Simulation summary

Compound & Space group & Theory & Remark & Highest optical phonon frequency at Γ [cm-1] \\
\hline
K2InBiCl6 & R3 & DFT-r2SCAN & without LO-TO splitting & 242 \\
orthorhombic AlGe2O6Ta & Pmm2 & DFT-PBEsol & without LO-TO splitting & 760 \\